Computed values

Calculations on Ag₃MnCl₆ in P2₁/c with DFT-HSE06 (remark: the magnetic order is undecided) yield a magnetization M of 0.40 μB/atom.

Calculations on Ca₅Si₃F in I4/mcm with DFT-r2SCAN yield a magnetization M of 0.11 μB/atom.

With r2SCAN+U+rVV10, we obtain for cupric iodate in P2₁/m (remark: the magnetic order is undecided) a magnetization M of 0.11 μB/atom.

Calculations on Sr₁₀O(PO₄)₆ in P3 with DFT-r2SCAN yield a magnetization M of 0.00 μB/atom.